Calculations on the (111) facet of LuCu₂O₄ in C2/c, monoclinic (outermost layer O, subsurface LuO, from the bulk band edges) with r2SCAN yield an electron affinity of 5.04 eV. With HSE06, we obtain for B on Ge's site next to interstitial H in zinc-blende SiGe in F-43m (an ordered alloy) a metastable transition level above valence band (-1/-2) of 0.76 eV and a metastable transition level below conduction band (-1/-2) of 0.34 eV. With r2SCAN, we obtain for Hf₂Al₄C₅ in R3̄m, rhombohedral a nearest neighbours (Al–C) of 1.93 Å and a nearest neighbours (Hf–C) of 2.34 Å. Calculations on the (001) facet of PbTe₃ in P4/mmm, tetragonal (outermost layer 2 Te, subsurface PbTe) with r²SCAN+rVV10 yield a work function of 5.26 eV. With r²SCAN+rVV10, we obtain for KHSO5·H2O in C2/c an exfoliation energy without relaxing the layer of 50.1 meV/Å², a layer spacing in the crystal of 9.00 Å and a shortest contact between layers of 1.58 Å. With r²SCAN with HSE06 band edges, we obtain for Mg on Y's site in NaY(PO4)F in C2/m (remark: further charges may be stable) a unpaired electrons (charge 0) of 1 and a unpaired electrons (charge -1) of 0.00. With r²SCAN with HSE06 band edges, we obtain for antisite S on the Zn sublattice in CdZn₂S₃ in Cc, monoclinic (Wyck. 4a, frac. coords. 0.0 0.25 0.5) a transition level above valence band (-1/-2) of 1.94 eV and a transition level below conduction band (-1/-2) of 0.88 eV. Calculations on antisite Si on the Hf sublattice neighboring a Hf vacancy in hafnon (hafnium orthosilicate) with r2SCAN yield a binding energy (positive if they attract) (Si_Hf(0) + v_Hf(0) → Si_Hf–v_Hf(0)) of 2.29 eV, a binding energy (positive if they attract) (Si_Hf(0) + v_Hf(-1) → Si_Hf–v_Hf(-1)) of 2.66 eV and a binding energy (positive if they attract) (Si_Hf(0) + v_Hf(-2) → Si_Hf–v_Hf(-2)) of 2.77 eV. With r²SCAN+rVV10, we obtain for a random alloy of Cd0.75Zn0.25S in P63mc a volume of 23.5 Å³/atom. With HSE06, we obtain for diffusion of interstitial Ta in β-gallia in C2/m, monoclinic (triply positive) (remark: In r2SCAN a form with the displaced host atom further from the guest, or the host further rearranged, lies up to 0.5 eV below the lowest compact form) a migration barrier (along [0 0 1]) of 1.32 eV. Calculations on a La-for-Zr substitution neighboring a Sr-for-Hf substitution in hafnium zirconate (HfZrO₄) in Pc, monoclinic (ordered alloy phase) with HSE06 yield a net spin moment (charge 0) of 1 μB, a net spin moment (charge -1) of 0 μB and a net spin moment (charge -3) of 0 μB. With r2SCAN, we obtain for the (0001) facet of RuNb₃S₆ in P6₃22, hexagonal (outermost layer a half layer of Ru, subsurface 3 S) a work function of 4.59 eV. With HSE06, we obtain for the (111) facet of erlichmanite (osmium(IV) sulfide) (outermost layer 3 S, subsurface S, from the bulk band edges) an ionization potential of 6.74 eV. With r²SCAN+rVV10 with HSE06 band edges, we obtain for a Cl-for-S substitution in beta-gallium monosulfide in P6₃/mmc, hexagonal a zero phonon line (hole capture at charge 0) of 1.63 eV, a relaxation energy (hole capture at charge 0) of 0.60 eV, a mean phonon energy (hole capture at charge 0) of 21 meV, a lower bound on the Huang Rhys factor (hole capture at charge 0) of 28.2, a classical barrier to nonradiative capture (hole capture at charge 0) of 0.44 eV and an emission peak if radiative (hole capture at charge 0) of 1.03 eV. Calculations on the (0001) facet of alpha-trimagnesium dibismuthide in P3̄m1, trigonal (outermost layer a half layer of Mg, subsurface Bi) with r²SCAN+rVV10 yield a tensile surface stress averaged over directions of -0.9 N/m. With r²SCAN+rVV10 with HSE06 band edges, we obtain for interstitial H in PdGeO₄ in C2/m, monoclinic (at the chemical potentials of the host's decomposition phases) (remark: further charges may be stable) a formation energy with Fermi level at valence band top (charge +1) of -1.65 eV and a formation energy with Fermi level at valence band top (charge 0) of 0.50 eV.